First-principles data

ordered Ga0.8Al0.2P [R3m, rhombohedral] was studied in DFT (PBEsol), where its polycrystalline transverse sound velocity equals 3.689 km/s and its Debye temperature derived from elastic moduli equals 448.0 K. CsRbOsO4 [I-4, tetragonal] was studied in MACE-MPA-0 (machine-learned potential), where its polycrystalline transverse sound velocity equals 0.884 km/s and its Debye temperature derived from elastic moduli equals 98.65 K. Within SevenNet-0 (machine-learned potential), Rh6CuNiAl4 [I4/mmm, tetragonal] is found to have a polycrystalline transverse sound velocity of 2.305 km/s and a Debye temperature derived from elastic moduli of 325.7 K. ordered Hf1.5Ti1.5Si2 [Amm2, orthorhombic] was studied in PET-MAD-S 1.6 (machine-learned potential), where its polycrystalline transverse sound velocity equals 3.364 km/s and its Debye temperature derived from elastic moduli equals 433.9 K.